{"compound": "CaY2SnO6", "space_group": "R3", "system": "+3% biaxial strain in the (10-10) plane", "method": "PBEsol", "E_strain [meV per atom]": 15.28, "mean in-plane stress σ∥ (positive = tensile) [GPa]": 5.865}